| crystal | symmetry | system | theory | remark | result |
|---|---|---|---|---|---|
| monoclinic (P21/c) HfO2 with Zr on 75% of the cation sites, with the dopants filling adjacent cation planes in turn, normal to the polar phase's b axis | - | stress-free, Zr24Hf8O64 cell | r²SCAN | - | minimum pseudocubic lattice parameter 5.143 Å; second-longest pseudocubic lattice parameter 5.214 Å; longest cell edge in the pseudocubic setting 5.321 Å |
| (001)Si/Si₃N₄ structure | - | Si atom (bonded to 4 N at 1.67 to 1.76 Å; 2.2 Å from the defect's centre; 1.7 Å into the amorphous Si3N4 from the interface) at an N dangling bond (backed by two Si) with added F (charge 0; at the interface) in a stack | HSE06 | one small model of the interface | q_IAO(Si) in the ground state 1.45 e |
| ethylenediamine-mediated aqueous Si–N bond hydrolysis in the Si(NH₂)₃-NHSiH₃ cluster model of SiN_x | - | microsolvated by 3 extra waters, 1 mol/L etchant, associative route, not the most favorable path found | ωB97M-V/C-PCM//B3LYP-D4 | this method missed its lab check; ωB97M-V's Si-N barriers are far below those from measured etch rates | Gibbs free energy barrier at 25 °C (largest rise from the reactants or any preceding minimum) 79.6 kJ/mol |
| elementary step Ti(NH₂)Cl₃* → Ti(NH₂)Cl₂* + Cl* at the N/Ti-terminated (100) surface of TiN | - | - | RPBE//rev-vdW-DF2 | this method puts whole depositions too far uphill | reaction energy with each species adsorbed separately 0.80 eV |
| corundum (aluminium oxide) | - | Hf atom occupying an Al lattice site (Hf_Al), q = +1, defect density 1×10²⁰ cm⁻³, RTA at 300 K, without phonon-carrier scattering | HSE06 (partly with r2SCAN force constants) + T-matrix and Boltzmann transport | the same calculation in r2SCAN missed its lab check on dopants that give free carriers; the defect's scattering is probably a little low; may not be converged in the phonon mesh | ν at 50% cumulative κ_L 5.5 THz; phonon mean free path at 50% cumulative thermal conductivity 26 nm |
| MgO | Fm-3m | Sb on Mg's site, in the growth that favours it most, with chemical potentials relative to the elements of 0 eV for Sb and -3.47 eV for Mg | r2SCAN with HSE06 band edges | an unsure finite-size correction; not checked against measurements | formation energy E_f of the defect with charge +3 for a Fermi level at the top of the valence band -5.79 eV; formation energy E_f of the defect with charge +2 for a Fermi level at the top of the valence band -2.56 eV |
| B in hcp Ru at the symmetric tilt grain boundary with boundary plane (202̄1) and rotation axis [12̄10] | - | 1 solute atom per 0.72 nm² | RPBE | the same calculation in r2SCAN missed its lab check | solute trapping energy at the most stable trap site relative to an interstitial site in bulk Ru, negative if trapped -1.45 eV |
| (0001)-oriented wurtzite-phase ZnO, surface-hydroxylated to 5.6 bridging OH groups/nm² | - | surface O atom (bonded to H and Zn, and to Zr of the adsorbate; donating an H bond to O; 0.6 Å above the adsorbate-free surface's top heavy atom) beside the adsorbed product of the step O-H* + ZrCl4 → O-ZrCl3* + HCl, areal coverage of 0.92 per square nanometer | HSE06 ΔSCF on r2SCAN+rVV10 geometries | its lab check passed, but had no case like this; the slab has an unscreened polarization field; the slab's own field lowers the top's lines by roughly 0.2 eV against the substrate's; the product may have lower forms | O 1s binding energy (referenced to the vacuum level of the adsorbate-free surface, calibrated to one measured line) 534.10 eV; O 1s relative binding energy (substrate line set to zero) 0.99 eV |
| Ta(CH₃OH)(CH₃O)(NH)(ads) → Ta(CH₃O)(NH)(ads) + CH₃OH(ads) on ε-TaN(101̄1) (N termination) | - | - | rev-vdW-DF2 | - | Ta-O bond length in the transition state (breaking bond) 3.22 Å; rigid-slab imaginary frequency at the first-order saddle point, given as a positive number 91 cm⁻¹; net QTAIM charge on the adsorbate in the transition state 0.27 e; ZPE correction to the forward barrier -0.05 eV |
| Mo(C₅H₅)(CO)₃H crystal | - | molecular solid, space group: P21/c, formula units per primitive cell: 4 | r2SCAN-D4//rev-vdW-DF2 | the same calculation in rev-vdW-DF2 missed its lab check on differences between like compounds; melting and decomposition are ignored; this method overstates metal-organics' vapor pressures, on average over tenfold | log10 of the 0 °C saturation vapor pressure in Pa 0.9; log10 of the 25 °C saturation vapor pressure in Pa 2.1; log10 of the 50 °C saturation vapor pressure in Pa 3.1; log10 of the 100 °C saturation vapor pressure in Pa 4.8; sublimation temperature at 1 Torr vapor pressure 298 K |
| TiO₂ (anatase, 8 f.u.) with Mg on 1 of the Ti sites and F on 2 of the O sites | - | lowest-energy arrangement identified, zero stress, space group Cm (No. 8) | HSE06 on r2SCAN+rVV10 geometries | not checked against measurements | theoretical band gap 3.58 eV |
| O DB with two Hf back bonds near the amorphous HfO₂/monolayer WSe₂ interface | - | z = 1.2 Å into amorphous HfO₂, with z = 0 at interface 2 | TASK | one site in one model; one charge is only metastable; the same calculation in HSE06 missed its lab check | trap level E_t(+1/0) measured from E_V of the WSe₂ monolayer -0.47 eV; trap level E_t(+1/-1) measured from E_V of the WSe₂ monolayer -0.76 eV; trap level E_t(0/-1) measured from E_V of the WSe₂ monolayer -1.05 eV |
| the gas-phase reaction Cu(acac)(NH3) → Cu(acac) + NH3 | - | acac: acetylacetonato | PBE0-D3(BJ) | - | Cu-N bond distance to the departing ligand in the reactant complex 1.924 Å; Wiberg-Mayer bond order to the leaving group (total) 0.35; inverse compliance constant of the breaking bond 151 N/m; total Bader charge of the departing ligand in the reactant complex 0.14 e; vertical bond dissociation energy, electronic energy only 154 kJ/mol |
| amorphous InGaZnO4 of low density (5.53 g/cm³) | - | H atom (of a hydroxyl; nearest O at 0.972 and 2.37 Å; its O has In at 2.13 Å (which has 6 O), In at 2.13 Å (5 O)) at interstitial H (charge +1; as a hydroxyl; nearest metals In at 2.6 Å, In at 2.7 Å, Zn at 2.8 Å, Zn at 3.0 Å and In at 3.1 Å) | HSE06 on r2SCAN geometries | such values missed their lab check, which had only other elements; a learned potential made the glass | ²H C_Q 0.282 MHz; asymmetry η_Q of the quadrupole coupling tensor 0.06 |
| Gd-doped tetragonal (P42/nmc) HfO₂ with Gd on 12.5% of cation sites and compensating vacancies on 3.12% of O sites | - | fully relaxed Hf₂₈Gd₄O₆₂ supercell, one special quasi-random structure | HSE06 on r2SCAN+rVV10 geometries | the same calculation in r2SCAN+rVV10 missed its lab check; the tetragonal cell is distorted, and is tetragonal only on average | energy difference from the polar Pca2_1 phase, E − E(Pca2_1) -13.0 meV per formula unit |
| Mg in place of one Si atom 1.9 Å below the Si-terminated NbSi2(10-12) surface | - | - | BEEF-vdW on rescaled rev-vdW-DF2 geometries | the same calculation in rev-vdW-DF2 missed its lab check on pure metals | energy to replace one silicon atom with magnesium using the elemental solids as reservoirs 2.00 eV; energy of the impurity at this site relative to the same kind of site 4.1 Å deep (negative means more stable here) 0.35 eV |